[HSEsol] Al3B2P3As2 (R3m), +0.75% biaxial strain in the (0001) plane: lowest optical phonon frequency at Γ (imaginary shown as negative) = 68.24 1/cm
[HISS] Sc₆Bi₂SbS₃ (C2/m), +1.6% uniaxial strain along [010], other dimensions held: calculated band gap = 0.0 eV